With HSE, we obtain for a pair made of Ca replacing Al and C replacing Al in α-alumina (charge -1, spin 1/2, about C1 symmetry, nucleus: Al with 6 O at 1.80 to 2.10 Å, 3.16 Å from the atom with the most spin) (remark: the isotropic part lacks core polarization) a principal ²⁷Al hyperfine value (smallest in size) of 13.3 MHz, a principal ²⁷Al hyperfine value (middle in size) of 13.4 MHz and a principal ²⁷Al hyperfine value (largest in size) of 18.4 MHz.
With HSE, we obtain for a pair made of a N interstitial and B replacing Al in aluminum nitride (AlN) (charge 0, spin 1/2, about Cs symmetry, nucleus: Al with 5 N at 1.86 to 2.28 Å, 2.28 Å from the atom with the most spin, mean of 2 alike) (remark: the isotropic part lacks core polarization) a principal ²⁷Al hyperfine value (smallest in size) of 17.8 MHz, a principal ²⁷Al hyperfine value (middle in size) of 17.9 MHz and a principal ²⁷Al hyperfine value (largest in size) of 26.5 MHz.